Computed values

## Zr<sub>2</sub>MoGe<sub>2</sub> (P4/mbm, No. 127)
r2SCAN+D3(BJ)-ATM results
volume per atom: 17.7 A^3/atom

## CrPd<sub>2</sub> (P2<sub>1</sub>/m, No. 11), +2.4% (001) biaxial strain, out-of-plane dimension fixed
DFT (PBEsol) results
average nearest-neighbour interatomic distance: 2.673 angstrom
smallest first-neighbour distance of palladium: 2.672 angstrom
d<sub>max</sub> from Pd to its first coordination shell: 2.798 angstrom

## BaAgAl<sub>2</sub> (R-3m, No. 166)
DFT (r2SCAN) results
calculated density: 4.589 g/cm^3
average nearest-neighbour interatomic distance: 2.893 angstrom
unit-cell parameter a: 4.480 angstrom
c-axis lattice parameter: 18.69 angstrom
mean distance between the aluminum site and the 6 closest atoms: 2.747 angstrom

## ScAu6Zn (P4/mmm)
DFT (PBEsol) results
calculated band gap: 0.00 eV

## CuInBr<sub>4</sub> (C2/m, No. 12), +2.4% (100) biaxial strain, out-of-plane dimension fixed
r2SCAN+D3(BJ) results
elastic strain energy: 6.780 meV per atom
mean biaxial stress (tension positive): 1.697 GPa

## Ag2B2S3Se (P1), P1 order with 42% unlike pairs
hybrid DFT (HSE06) results
volume per atom: 16.8 A^3/atom

## HfRuBr<sub>6</sub> (P-31m, No. 162)
rev-vdW-DF2 results
compression modulus: 14 GPa

## TiW<sub>3</sub>C<sub>2</sub>N<sub>2</sub> (P3m1, No. 156), at the lattice parameters of CrW<sub>3</sub>C<sub>2</sub>N<sub>2</sub>
hybrid DFT (HSE06) results
total magnetic moment per atom: 0.10 μB per atom

## TiAg (P4/mmm, No. 123)
EAM (force field) results
isotropic shear modulus μ (Hill approximation): 29.46 GPa
Hill-averaged Young's modulus: 81.34 GPa
C<sub>11</sub>: 189.2 GPa
C<sub>12</sub>: 66.04 GPa
C<sub>13</sub>: 96.31 GPa
C<sub>33</sub>: 131.2 GPa

## KAgCl<sub>3</sub> (R-3c, No. 167), initial space group R-3c
DFT (r2SCAN) results
DOS within ~0.2 eV of E<sub>F</sub>: 0.267 states/eV per atom

## CoNiZnO4 (Imma), at 2.5 GPa
hybrid DFT (HSE06) results
total magnetic moment per atom: 0.14 μB per atom

## HgCoS<sub>2</sub> (R-3m, No. 166)
hybrid DFT (HSE06) results
DOS within ~0.2 eV of E<sub>F</sub>: 0.451 states/eV per atom
mean carrier speed at the Fermi energy: 5.109 10⁵ m/s